We ran ωB97M-V//ωB97X-D3(BJ) on the gas-phase electron-impact dissociative ionization e + Y(SiH$_3$)Cl$_2$ → Y(SiH$_3$)Cl⁺ + Cl + 2e (remark: not checked against measurements) and found that its thermochemical threshold energy at 0 K is 11.74 eV. We ran PBE0-D3(BJ)//ωB97X-D3(BJ) on the gas-phase dissociative ionization e⁻ + Si(iPr)Cl3 → SiCl3⁺ + iPr + 2 e⁻ (remark: not checked against measurements) and found that its thermochemical threshold energy at 0 K is 11.49 eV.